Q: What does r²SCAN+rVV10 give for Sc13Os3Te8 (P-4n2)?
A: The largest principal value of ωp is 1.26 eV and the maximum-to-median ratio of the three principal plasma frequencies is 1.0.